First-principles data

initially bare α-Al2O3(0001), after adsorbing 5.1 HCl per nm², 1.37 nm² cell by r2SCAN+rVV10 (remark: from a provisional projection) => average Cl–Al ICOHP of added Cl bonded to 1 Al -7.96 eV, mean BO(Cl–Al) by ICOBI, added Cl bonded to 1 Al 0.94